Q: What does DD-r2SCAN give for the Sc-vacancy pair (Sc_Hf–V_O) in monoclinic hafnium dioxide in #14 (at the O site with 3 Hf neighbors (average distance 2.08 Å), spin moment 0 μB in the +1 charge state and 1 μB in the 0 charge state, with the 0 charge state in a metastable structure)?
A: The trap level Et − Ev (1+/0) is 4.51 eV and the trap depth Ec − Et (1+/0) is 2.07 eV.